Computed values

Compound  System  Method  Remark  Result
the reaction SiF(CH3)2* → Si(CH3)2* + F* on Mo(110)  -  r²SCAN+rVV10//rev-vdW-DF2  not checked against measurements  reaction energy (each species adsorbed separately) 0.03 eV
bare Ru(0001)  reaction Ru(tmm)(CO)3 → Ru(tmm)(CO)2* + CO* (Ru(tmm)(CO)3 = tricarbonyl(trimethylenemethane)ruthenium) at a full inhibitor layer of ethanol (bound by EtOH → C2H5O* + ½ H2; 5.7 per nm²), 1.57 nm² cell  rev-vdW-DF2//r²SCAN+rVV10  not checked against measurements; the inhibitors move aside, over an unknown barrier  reaction energy (from the separated reactants to the adsorbed products) -1.14 eV